Computed values

interstitial O near the interface of amorphous ZrO2 on amorphous Al2O3 (3.2 Å into the amorphous ZrO2 from interface 2, bonded to 2 O at charge +2, bonded to 3 Zr at charge -2) was studied in r²SCAN (remark: one site in one model; the glass itself may hold the carrier; the same calculation in HSE06 missed its lab check), where its defect level (+1/0) above E_V of a-ZrO2 equals 0.50 eV. O interstitial near the amorphous ZrO2/amorphous SiO2 interface (0.4 Å into amorphous ZrO2 from interface 1, bonded to 1 O + 1 Zr at charge +2 and to 1 Si + 1 Zr at charge -2) was studied in r²SCAN (remark: one site in one model; one charge is only metastable; the glass itself may hold the carrier; includes a wider rearrangement of the stack; not converged with the cell's size; the same calculation in HSE06 missed its lab check), where its defect level (+2/+1) above E_V of a-ZrO2 equals -0.19 eV.